When tetragonal Sc$_{3}$PdAg$_{2}$ (P4/mmm, #123) is calculated with DFT-PBEsol, the ΔH$_{f}$ is -0.50 eV atom⁻¹.